First-principles data

formula	symmetry	system	functional	remark	result
CuRh₂Mg₃	P4/mmm	-	PBEsol+DMFT	-	maximum long-time d-shell magnetic moment in the paramagnetic phase 0.036 Bohr magnetons; highest instantaneous on-site magnetic moment of the d electrons 0.970 Bohr magnetons; mass enhancement factor 1.077
SrLi₂AsH	Cmcm	-	HISS	-	electron effective mass 0.74 m_0
Pt₄CoFe₃(110) slab	P4/mmm	5.7 Å thick film	PET-OMat-S (machine-learned potential)	-	surface formation energy 2.20 J/m^2
Rb₄SSe(101) slab	P4/mmm	13.5 Å thick film	MS0	doubtful: it includes the strain energy of another functional's geometry	surface formation energy 0.16 J/m^2
NbCl₃Br	C2/m	neutral bromine on the chlorine site (2-fold site), supercell of 30 atoms	r²SCAN+D3(BJ)	-	mean outward NN displacement Δr around the defect 0.017 Å; max. displacement of host atoms 0.041 Å
WNb₃CN₃(112̄0) slab	P3m1	7.3 Å thick film	MACE-MPA-0 (machine-learned potential)	-	surface formation energy 2.28 J/m^2
ZnFeHf₄	P4/mmm	-	DFT (r2SCAN)	-	polycrystalline Poisson's ratio ν (Hill average) 0.284; polycrystalline longitudinal sound velocity 4.163 km/s; polycrystalline transverse sound velocity 2.288 km/s; Θ_D (elastic) 287.4 K
Zn₅Ag₂Ir	C2/m	neutral silver vacancy defect, supercell of 32 atoms	vdW-DF-cx	-	mean density of states in a window of roughly ±0.4 eV centred on E_F 0.303 states/eV per atom
Y3RhPd2In2Sn	Cm	-	DFT (PBEsol)	-	mean density of states in a window of roughly ±0.4 eV centred on E_F 0.640 states/eV per atom
AlNi₇	Fm3̄m	neutral nickel vacancy defect (next to 12 Ni), supercell size: 32 atoms, chemical potential limit: Al-rich	PET-OMat-S (machine-learned potential)	-	defect formation enthalpy ΔH_f 1.64 eV
Al₆CoRu₅	P4/mmm	neutral ruthenium vacancy defect (site 2 of 3), supercell of 24 atoms	HISS	-	mean density of states in a window of roughly ±0.4 eV centred on E_F 0.424 states/eV per atom
IrRu₃	P6₃/mmc	copper substitutional on ruthenium, sublattice concentration 1/18	HISS	-	mean density of states in a window of roughly ±0.4 eV centred on E_F 0.608 states/eV per atom
InNi₂Mg	-	thin film exposing the (101̄0) face, ~11 Å thick, indexed on the ordered crystal's axes, outermost In replaced by Al	DFT-LDA	-	mean density of states in a window of roughly ±0.2 eV centred on E_F 0.720 states/eV per atom
Co₂TaB₄	Immm	neutral oxygen interstitial, supercell of 35 atoms	DFT (r2SCAN)	-	mean density of states in a window of roughly ±0.4 eV centred on E_F 0.355 states/eV per atom
Pb₃SSeTe	C2/m	-	SevenNet-0 (machine-learned potential)	-	bulk modulus B_0 41 GPa
Bi8Te3	R-3m	-	GFN1-xTB (tight binding)	-	bulk modulus B_0 70 GPa
Ag₂Zr(100) slab	I4/mmm	5.3 Å thick film	HSEsol	doubtful	mean density of states in a window of roughly ±0.2 eV centred on E_F 0.469 states/eV per atom
LiZrCu3Au	R3m	-	MACE-MPA-0 (machine-learned potential)	-	Θ_D (elastic) 288.9 K
A15 AuTa₃	-	ruthenium substitutional on gold, sublattice concentration 1/8	r²SCAN+SOC	-	mean density of states in a window of roughly ±0.4 eV centred on E_F 0.954 states/eV per atom
InSb₂Te₄	R3̄m	2D sheet, 2L	MS-PBEl	-	mean density of states in a window of roughly ±0.2 eV centred on E_F 0.441 states/eV per atom
Al₅InSb₆	Pm	neutral antimony vacancy defect (site 5 of 6), supercell of 24 atoms	MS0	doubtful	net spin magnetic moment per cell 0.332 Bohr magnetons; largest local magnetic moment (spin contribution) 0.030 Bohr magnetons
Ta3Al2C	P4132	Ti substituting for Ta, 1 in 12	DFT (r2SCAN)	-	ΔE_sub -0.42 eV
CoAsO₄	C2/m	2D sheet, 4L	HSE06+D3	-	mean NN distance 1.837 Å; separation of the outermost nuclei along the surface normal 15.90 Å; mean interlayer spacing ⟨d⟩ 4.652 Å
Cu₂UAs₂	P3̄m1	neutral arsenic on the copper site, supercell of 30 atoms	DFT (r2SCAN)	-	mean density of states in a window of roughly ±0.4 eV centred on E_F 0.553 states/eV per atom; spin polarization P close to the Fermi level 66.01 %; net spin magnetic moment per cell 12.07 Bohr magnetons; largest local magnetic moment (spin contribution) 2.119 Bohr magnetons
CaO₂	-	thin film exposing the (001) face, thickness of about 14 Å, with substitution of the outermost Ca by Mg	HLE16	-	ionization potential (IP) 6.45 eV
CuAu₁₄Ge	Amm2	neutral gold vacancy defect (site 3 of 7), supercell size: 32 atoms, reference: pure elements	hybrid DFT (HSE06)	doubtful: it includes the strain energy of another functional's geometry	defect formation enthalpy ΔH_f 0.41 eV
Zr₂HfSiC₄(112̄0) slab	P3m1	3.4 Å thick film	vdW-DF2	-	calculated E_g 0.82 eV
Hf11TiN16	Pm	-	DFT (PBEsol)	doubtful: the cell and its end members may not have kept one structure	excess enthalpy over a mechanical mixture of Pnma Hf₃N₄ and Pnma Ti₃N₄ 3.760 meV/atom
Ba₂SeTe(112̄0) slab	R3̄m	14.3 Å thick film	DFT (r2SCAN)	-	calculated minimum direct band gap 1.988 eV
Zn₂MgO₃	-	thin film exposing the (101̄0) face, approx. thickness: 10 Å, orientation: {211} (parent cubic basis), substitution: Sn for outermost Zn	DFT (r2SCAN)	-	ionization potential (IP) 5.54 eV
GaInSc₄N₂(112̄0) slab	P6̄m2	6.4 Å thick film	r²SCAN+SOC	doubtful: it includes the strain energy of another functional's geometry	surface formation energy 1.48 J/m^2
IrRb₄O₄(100) slab	I4/m	4.1 Å thick film	HISS	not the ground state	calculated E_g 1.72 eV